Simulation summary

Compound, Theory, Remark, Migration barrier of the pair of substitutional Cl and a vacancy on Ir sites [eV]
bulk diffusion of Cl in Ir, RPBE, the same calculation in r2SCAN missed its lab check, 2.98